Computed values

AlAsIn<sub>2</sub>P<sub>2</sub> [Imm2], uniaxial strain ε = -2% along [010] by GGA-PBE => electron effective mass 0.09 electron masses
Mo<sub>3</sub>S<sub>6</sub>Se<sub>2</sub>W [Pm], uniaxial strain ε = -0.5% along [010] by GFN1-xTB (tight binding) (remark: doubtful: it relaxed to a cell whose proportions differ from the given one's by over 8%) => electron effective mass 0.91 electron masses
Mg<sub>2</sub>S<sub>3</sub>SeZn<sub>2</sub> [P3m1], under biaxial strain of +2.4% in the (10-10) plane, other dimensions fixed by BLYP+D3 => electron effective mass 0.19 electron masses
barium tungsten oxide Ba<sub>3</sub>W<sub>2</sub>O<sub>9</sub> [R-3c], applied [1-100]–[0001] shear of +0.75% by DFT-LDA (remark: doubtful) => electron effective mass 2.52 electron masses
lithium zinc oxide Li<sub>6</sub>ZnO<sub>4</sub> [P4<sub>2</sub>/nmc] by LDA+U => electron effective mass 0.58 electron masses
SnSi4Ge5 [Imm2] by RPBE (remark: doubtful) => electron effective mass 0.27 electron masses
GeHfO<sub>8</sub>Si<sub>2</sub> [P222<sub>1</sub>] by GGA-PBE => electron effective mass 0.44 electron masses
Mg<sub>3</sub>SSe<sub>2</sub> [P3m1] by GGA-PBEsol => electron effective mass 0.21 electron masses
CsI [Fm-3m] by PBE+D3(BJ) => electron effective mass 0.35 electron masses; vs measured: CsI (CsCl type, Pm-3m): electron mass = 0.96 m_e (polaron mass)
indium scandium aluminum nitride In<sub>2</sub>ScAlN<sub>4</sub> [Cm], constrained to the In<sub>2</sub>GaAlN<sub>4</sub> lattice by vdW-DF2 => electron effective mass 0.22 electron masses
AgCCd<sub>2</sub>Cl [Imma], atomic ordering with Ima2 symmetry by r2SCAN+D3(BJ)-ATM => electron effective mass 0.25 electron masses
HfTiGe2O8 [Pm], +0.8% uniaxial strain along [010] by GGA-PBEsol (remark: doubtful) => electron effective mass 4.91 electron masses